DFT results

Calculations on the gas-phase reaction Pb(OEt)2 → PbH(OEt) + MeCHO with ωB97M-V//PBE0-D3(BJ) (remark: not checked against measurements; the saddle lies below the separated products) yield an enthalpy of activation at 298 K (one step) of 103.6 kJ/mol, a single-step barrier height in Gibbs free energy at 298 K and 1 bar of 106 kJ/mol, a single-step barrier height in Gibbs free energy at 500 K and 1 bar of 106 kJ/mol and a single-step barrier height in Gibbs free energy at 700 K and 1 bar of 106 kJ/mol. Calculations on the gas-phase reaction InI3 + H2S → InI2(SH) + HI with CCSD(T)//PBE0-D3(BJ) (remark: not checked against measurements; the saddle lies below the separated products; the barrier from the reactants' complex may be much higher) yield a one-step activation enthalpy at 298 K relative to the separated reactants of 35.3 kJ/mol. With ωB97M-V//ωB97X-D3(BJ), we obtain for the gas-phase oxidative addition Pt(acac)2 + SiH4 → PtH(SiH3)(acac)2 (acac: acetylacetonate) (remark: this method missed its lab check on activation energies) a ΔH‡ (298 K, singlet path, vs. separated reactants) of 109.3 kJ/mol. With ωB97M-V//PBE0-D3(BJ), we obtain for the gas-phase reaction Al(CH3)ClF → AlCl + CH3F (remark: this method missed its lab check on main-group barriers; the program warned about an electronic state) an activation enthalpy at 298 K (one step) of 434.0 kJ/mol.